As measured, unstrained TaC (Fm-3m) has a = 4.45 Å. As measured, unstrained TaC (NaCl type, Fm-3m) has a density of 14.5 g/cm³ (X-ray density). DFT-PBEsol predicts that B1 tantalum(IV) carbide (uniaxial [111] strain of -1.5%) has a length of lattice vector a of 4.435 Å, a crystallographic density Dx of 14.70 g/cc, an average nearest-neighbour interatomic distance of 2.217 Å, a minimum first-shell distance around C of 2.217 Å, a maximum distance from C to its first-shell neighbors of 2.217 Å and an average transverse strain of 0.444 %. In experiments on TiN (Fm-3m), the plasma energy is 7 eV. DFT-r2SCAN gives rock-salt TiN (space group Fm-3m) a density of states within about 0.2 eV of the Fermi energy of 0.409 states/eV per atom, a mean carrier speed at the Fermi energy of 7.300 10⁵ m/s, an intraband plasma frequency ωp (isotropic average) of 7.848 eV and a bulk resistivity × MFP, directional mean of 6.022 10⁻¹⁶ Ω m². DFT (LDA) predicts that indium lithium telluride (InLiTe) (space group Pnma) (using the NaLiTe cell parameters) has a computed Eg of 0.00 eV. DFT-r2SCAN predicts that rhombohedral B13C2 (+0.75% equibiaxial strain in (10-10)) has a volume per atom of 7.5 Å³/atom.